| Crystal | Space group | System | Functional | Remark | Result |
|---|---|---|---|---|---|
| monoclinic Ga₂O₃ | - | point defect Sn_Ga, octahedral Ga site, charge +1 | GGA-PBEsol | - | on-site force constant of Sn (softest direction) 21.3 eV/Å²; on-site force constant of Sn (intermediate direction) 28.0 eV/Å²; on-site force constant of Sn (stiffest direction) 31.2 eV/Å² |
| AlSb | - | point defect Sn_Sb, charge -1 | GGA-PBEsol | - | on-site force constant of Sn (in any direction) 9.1 eV/Å² |
| zinc-blende AlP | F-43m | Sn on Al's site, charge +1 | HSE | - | on-site force constant of Sn (in any direction) 13.1 eV/Å² |
| AlN | - | point defect Sn_Al, charge -1 | HSE | - | on-site force constant of Sn (softest direction) 15.5 eV/Å²; on-site force constant of Sn (intermediate direction) 15.5 eV/Å²; on-site force constant of Sn (stiffest direction) 15.8 eV/Å² |
| Ge | - | point defect Sn_Ge, neutral | GGA-PBEsol | the host's gap nearly or wholly closes in this functional | on-site force constant of Sn (in any direction) 10.8 eV/Å² |